Calculated properties

| Crystal | Space group | System | Method | Cell volume per atom [A^3/atom] |
|---|---|---|---|---|
| LaNiPdAs2 | I-4m2 | - | MACE-MPA-0 (machine-learned potential) | 18.6 |
| trigonal Mg₂ZnS₃ | P3̄m1 | - | AM05 | 17.1 |
| hexagonal ZnIn | P6₃/mmc | - | DFT-LDA | 19.9 |
| trigonal Pb₂CdI₆ | P3̄1m | biaxially strained by -0.75% in the (0001) plane | rVV10 | 40.7 |
| monoclinic MgHfSiO₅ | Cc | - | vdW-DF-C09 | 12.1 |
| In2AlAs2Sb | Imm2 | - | DFT-LDA | 28.0 |
| zinc-blende beryllium selenide | F4̄3m | biaxially strained by -1.2% in the (111) plane | r2SCAN meta-GGA | 16.9 |
| trigonal RbLiTeF₆ | P312 | - | PET-MAD-S 1.6 (machine-learned potential) | 17.8 |
| Ta2NbPt3Al6 | Cmmm | - | r2SCAN meta-GGA | 15.5 |
| Cd6HfO8 | Fm-3m | - | MACE-MPA-0 (machine-learned potential) | 14.4 |
| trigonal TaNbSi₃C₅ | P3m1 | at p = 1.5 GPa | HSE06 hybrid DFT | 11.8 |
| rhombohedral Cs₂SnHgBr₆ | R3̄ | biaxially strained by +2.4% in the (0001) plane | DFT (PBEsol) | 36.3 |